Computed values

PBEsol predicts that the (10-11) surface of FeCo2Ni2 (R-3m) (6.4 Å film) has a work function of 4.74 eV. PBEsol+SOC predicts that the TiTa₂Te₄(110) surface (C2/m, monoclinic) (3.5 Å thick layer) has a density of states within about 0.2 eV of the Fermi level of 1.145 states/eV per atom, a largest spin moment on one atom of 1.368 μB and a largest orbital moment on one atom, in size of 0.124 μB. r2SCAN gives Cd_Zn in Pt₂CuZn (P4/mmm, tetragonal) (1/8 substitution) a lattice constant a of 3.968 Å, a lattice constant c of 3.554 Å, a mean distance from the doped site to its 12 nearest neighbours of 2.758 Å and a change in volume per atom of 1.405 %. WC gives Ta_As (q = 0) (next to 4 As, 4 Ta and 1 V) in TaVSi₂As₂ (P4mm, tetragonal) (24-atom supercell, referenced to the pure elements) (remark: doubtful: it includes the strain energy of another functional's geometry) a defect formation energy of 3.02 eV. HSE06 gives Cd substituting for Si in Mn5Si3-type Zr5Si3 (P63/mcm) (1 in 12) a substitution energy of 2.75 eV. r2SCAN predicts that Sr_K in a sheet of KOsOBr₄ (1/4 substitution) has a lattice constant a of 3.696 Å, a lattice constant b of 7.607 Å, a height between the outermost atoms of 3.615 Å, a mean distance from the doped site to its 16 nearest neighbours of 3.598 Å and a change in area per atom of -2.133 %. PBEsol gives a neutral O vacancy in Zr4C2NO (R-3m) (32-atom cell) a density of states within about 0.4 eV of the Fermi level of 0.306 states/eV per atom. r2SCAN gives Hg_Zn in Zn₂Sn₂As₃Sb (C2, monoclinic) (1/8 substitution) a substitution energy of 0.85 eV. PBEsol predicts that Cu substituting for Hg in CsLiHgSe2 (Cmme) (1 in 6) has a substitution energy of 1.08 eV. LDA gives BeZn₃Te₂S₂ (Cmm2, orthorhombic) a transverse speed of sound in a polycrystal of 2.588 km/s and an elastic Debye temperature of 311.3 K. PET-OMat-S (machine-learned potential) gives the La₂Ni₃Si₂(001) surface (C2/m, monoclinic) (17.8 Å thick layer) a surface energy of 1.28 J/m². MACE-MPA-0 (machine-learned potential) predicts that Y₃Cu₄Zn₂ (C2/m, monoclinic) has a volume of 19.2 Å³ per atom.